Formula  Symmetry  Case  Method  Work function Φ [eV]
coldwellite (Pd3Ag2S)  -  (310) surface plane  r²SCAN  4.8
HfTi5N6  C2/m  (131) surface  r²SCAN  2.6
RuRh4  I4/m  (231) surface  r²SCAN  4.8
SrPd5 (11-21)  P6/mmm, hexagonal  -  r²SCAN  4.2
ZrGe  Pnma  (110) surface  r²SCAN  3.6
nickel digermanide (NiGe2)  Cmce, orthorhombic  (111) surface plane, non-spin-polarized  RPBE  4.5
Sr2FeIrO6 (111)  P-1, triclinic  -  r²SCAN  3.5
Ti3MoRe2  Cmmm  (151) surface  r²SCAN  4.3
Zr2CdAl (111)  P4/mmm, tetragonal  -  r²SCAN  4.2
NaSn2S3 (105)  Immm, orthorhombic  -  RPBE  4.4
SrGa5 (21-31)  P6/mmm, hexagonal  -  r2SCAN+rVV10  3.8
Nb2Ni3Si Laves phase (10-12)  -  -  r²SCAN  4.0
Pt2Sn3 (0001)  P6_3/mmc, hexagonal  -  r2SCAN+rVV10  4.0
Th3Ga2 (100)  P4/mbm, tetragonal  -  r²SCAN  3.4
SmMn2Ge2 (112)  I4/mmm, tetragonal  -  r²SCAN  4.2
CoIr  I41/amd  (101) surface  r²SCAN  4.5
MoSi2-type Ti2Pd (107)  -  -  r²SCAN  3.8
CuAu-I-type platinum manganese (101)  -  -  r²SCAN  4.9
SrPt2As2  P21/c  (001) surface  r2SCAN+rVV10  4.0
BiPdS (100)  P2_13, cubic  -  RPBE  4.4
ZrNbN2 (10-11)  P6_3/mmc, hexagonal  -  r²SCAN  2.9
Zr5AlSn3 (0001)  P6_3/mcm, hexagonal  -  r²SCAN  3.5
PrAu2In  Fm-3m  (331) surface  GGA-PBEsol  3.7
NbNiB (010)  Cmcm, orthorhombic  non-spin-polarized  r²SCAN  5.0